HCOOH* → CHOH* + O* on Ru(0001) precovered with 5.9 CH3/nm², surface cell area 1.02 nm²
functional: harmonic transition-state theory on rev-vdW-DF2
remark: this method missed its lab check on clean surfaces' barriers; any barrier to entering the layer is left out
log₁₀ of the reaction probability per gas-surface collision at 300 °C, without blocking by the layer: -6.9

the reaction Cu(P(CH3)3)(acac)* → Cu(CH3C(O)CHC(CH2)O)(P(CH3)3)* + H* on Al-terminated θ-CuAl2(001) precovered with 21.9 Cu per nm², 1.83 nm² cell, acac: acetylacetonate
functional: harmonic transition-state theory on r²SCAN+rVV10//rev-vdW-DF2
remark: the same calculation in rev-vdW-DF2 missed its lab check on clean surfaces' barriers; the surface itself rearranges; counts from the reactant's rearranged layer; the top may be too high, as its layer is in a higher form than the reactant's; the layer is metastable; may be too fast, as any rise to the separated fragments isn't counted
base-10 logarithm of the reactive sticking coefficient at 300 °C: 0.0

reaction Co(Me-amd)2* → Co(CH3NC(CH2)NCH3)(Me-amd)* + H* on Si-terminated CoSi2(111) precovered with 8.1 Cl per nm², 1.49 nm² cell, Me-amd: N,N'-dimethylacetamidinate
functional: harmonic transition-state theory on r²SCAN+rVV10//rev-vdW-DF2
remark: the same calculation in rev-vdW-DF2 missed its lab check on clean surfaces' barriers; the surface itself rearranges; may be too fast, as any rise to the separated fragments isn't counted; may be bound too weakly, as this method favours another spin
log₁₀ of the reaction probability per gas-surface collision at 300 °C, without blocking by the layer: -14.3

reaction Rh(CH2CHCHCH2)(Cp)* → Rh(CH2CHCHCH)(Cp)* + H* on Rh(111) precovered with 7.6 CO per nm², surface cell area 1.57 nm²
functional: harmonic transition-state theory on optB88-vdW//rev-vdW-DF2
remark: the same calculation in rev-vdW-DF2 missed its lab check on clean surfaces' barriers; only an estimate, as no saddle converged; may be too fast, as any rise to the separated fragments isn't counted
log₁₀ of the reaction probability per gas-surface collision at 300 °C, without blocking by the layer: 0.0